Computed values

Task: estimate the r2SCAN+U result for tetragonal Cs<sub>2</sub>CoSiO<sub>4</sub> (I-4, #82).
Answer: bulk modulus B<sub>0</sub> 71 GPa

Q: What does r2SCAN meta-GGA give for orthorhombic Cu<sub>2</sub>GeS<sub>3</sub> (Imm2, #44)?
A: The bulk modulus B<sub>0</sub> is 82 GPa.

Q: What does r2SCAN+rVV10 give for monoclinic MnGa<sub>15</sub>Bi<sub>8</sub>P<sub>8</sub> (C2, #5)?
A: The bulk modulus B<sub>0</sub> is 62 GPa.

Q: What does r2SCAN+U give for ZnFeCrO4 (Imma)?
A: The bulk modulus B<sub>0</sub> is 191 GPa.

Q: What does r2SCAN+rVV10 give for trigonal Na<sub>2</sub>ReBr<sub>6</sub> (P-31m, #162)?
A: The bulk modulus B<sub>0</sub> is 12 GPa.

Q: What does r2SCAN+rVV10 give for orthorhombic NaTbZnSe<sub>3</sub> (Cmcm, #63)?
A: The bulk modulus B<sub>0</sub> is 33 GPa.

Q: What does r2SCAN+rVV10 give for triclinic ordered GeSe<sub>0.75</sub>S<sub>0.25</sub> (P-1, #2)?
A: The bulk modulus B<sub>0</sub> is 29 GPa.

Q: What does r2SCAN+rVV10 give for tetragonal Ga<sub>2</sub>BiSb (I-42d, #122)?
A: The bulk modulus B<sub>0</sub> is 50 GPa.

Q: What does r2SCAN+rVV10 give for KNaS3 (Cmc21)?
A: The bulk modulus B<sub>0</sub> is 18 GPa.

Task: estimate the r2SCAN meta-GGA result for C36 NbZn<sub>2</sub> (P6<sub>3</sub>/mmc, #194).
Answer: bulk modulus B<sub>0</sub> 156 GPa

Task: estimate the r2SCAN+rVV10 result for orthorhombic Mg<sub>2</sub>CdSeS<sub>2</sub> (Cmc2<sub>1</sub>, #36).
Answer: bulk modulus B<sub>0</sub> 58 GPa

Q: What does r2SCAN meta-GGA give for orthorhombic LiSr<sub>3</sub>Pd (Pnma, #62)?
A: The bulk modulus B<sub>0</sub> is 17 GPa.

Task: estimate the r2SCAN+U result for Cu15Mg8GeO32 (P1).
Answer: bulk modulus B<sub>0</sub> 90 GPa

Q: What does r2SCAN+rVV10 give for orthorhombic Ta<sub>2</sub>Ni<sub>3</sub>Se<sub>8</sub> (Pbam, #55)?
A: The bulk modulus B<sub>0</sub> is 37 GPa.

Q: What does r2SCAN meta-GGA give for SrHfO3 (Pnma)?
A: The bulk modulus B<sub>0</sub> is 167 GPa.

Task: estimate the r2SCAN+U result for triclinic Ca<sub>4</sub>Fe<sub>9</sub>O<sub>17</sub> (P1, #1).
Answer: bulk modulus B<sub>0</sub> 145 GPa

Q: What does r2SCAN meta-GGA give for Rh18Zn10GeB8 (P4/mbm)?
A: The bulk modulus B<sub>0</sub> is 217 GPa.

Q: What does DFT (PBEsol) give for cubic NiZnSb (F-43m, #216)?
A: The bulk modulus B<sub>0</sub> is 113 GPa.

Q: What does r2SCAN meta-GGA give for ThMnAl (Imma)?
A: The bulk modulus B<sub>0</sub> is 73 GPa.

Q: What does DFT (PBEsol) give for orthorhombic Y<sub>2</sub>AlGe<sub>3</sub> (Pnma, #62)?
A: The bulk modulus B<sub>0</sub> is 80 GPa.

Task: estimate the r2SCAN meta-GGA result for Ti11RhB24 (R-3m).
Answer: bulk modulus B<sub>0</sub> 259 GPa

Q: What does r2SCAN meta-GGA give for monoclinic Mg<sub>3</sub>Al<sub>2</sub>N<sub>4</sub> (C2/c, #15)?
A: The bulk modulus B<sub>0</sub> is 140 GPa.

Q: What does r2SCAN meta-GGA give for trigonal PbVTeO<sub>6</sub> (P-31c, #163)?
A: The bulk modulus B<sub>0</sub> is 105 GPa.

Q: What does r2SCAN meta-GGA give for orthorhombic W<sub>2</sub>FeB<sub>2</sub> (Immm, #71)?
A: The bulk modulus B<sub>0</sub> is 319 GPa.